Computed values

Calculations on an In-for-Pb substitution (In_{Pb}) (site 3 of 7) in Pb7SSe4Te2 in Fmm2 (1 of 14 replaced) with r²SCAN (remark: doubtful: the k-mesh, or the interpolation on it, may be too coarse) yield an a of 6.173 angstrom and a cell length b of 6.277 angstrom. With r²SCAN, we obtain for YBiS in P4/nmm an a of 4.200 angstrom, a cell parameter along the c axis of 8.704 angstrom, a ρ of 7.138 g/cc, a mean NN distance of 2.791 angstrom and a mean interatomic distance between bismuth and its 4 nearest neighbouring atoms of 2.970 angstrom. Calculations on GaBPSb in Cm with r²SCAN yield an a of 19.50 angstrom, a cell length b of 3.763 angstrom and a cell parameter along the c axis of 6.608 angstrom. With PBEsol, we obtain for a C-for-N substitution (C_{N}) (site 2 of 2) in Hf4CrN3 in P6_3/mmc (x_C = 16.7%) an a of 3.163 angstrom, a cell parameter along the c axis of 24.36 angstrom, a mean distance between the dopant and its 6 nearest neighbours of 2.255 angstrom and a per-atom volume change ΔV/V_0 of 0.622 %. With r²SCAN, we obtain for In3Al3As2Sb4 in Cm an a of 19.11 angstrom, a cell length b of 4.383 angstrom, a cell parameter along the c axis of 8.811 angstrom and a conventional-cell β of 103.7 deg. Calculations on a vanadium-for-Mo substitution (next to 2 Mo and 6 Ta) in Ta3Mo5 in P4/mmm (1 of 20 replaced) with r²SCAN yield an a of 6.394 angstrom, a cell parameter along the c axis of 3.196 angstrom, a mean distance between the dopant and its 8 nearest neighbours of 2.765 angstrom and a per-atom volume change ΔV/V_0 of -0.409 %. Calculations on CaAg2O4 in I4_1/a with HSE06 yield an a of 5.964 angstrom and a cell parameter along the c axis of 9.996 angstrom. Calculations on BaPt2Zn4 in P42/mnm with r²SCAN yield an a of 7.955 angstrom, a cell parameter along the c axis of 4.083 angstrom, a ρ of 10.14 g/cc, a mean NN distance of 2.674 angstrom and a minimum nearest-neighbour distance of 2.607 angstrom. With r²SCAN, we obtain for LiNbFeSn in F-43m an a of 6.119 angstrom, a ρ of 7.955 g/cc, a mean NN distance of 2.650 angstrom and a minimum nearest-neighbour distance of 2.650 angstrom. With r²SCAN, we obtain for LaTi2Rh2 in I4/mmm an a of 4.301 angstrom, a cell parameter along the c axis of 10.78 angstrom, a ρ of 7.338 g/cc, a mean NN distance of 2.687 angstrom and a minimum nearest-neighbour distance of 2.525 angstrom. Calculations on La3BiO3 in C2/m with r²SCAN yield an a of 13.92 angstrom, a cell length b of 4.162 angstrom, a cell parameter along the c axis of 12.39 angstrom, a ρ of 7.111 g/cc, a mean NN distance of 2.505 angstrom and a conventional-cell β of 118.8 deg. With r²SCAN, we obtain for YAuBi2 in P4/mmm an a of 4.859 angstrom and a cell parameter along the c axis of 4.357 angstrom.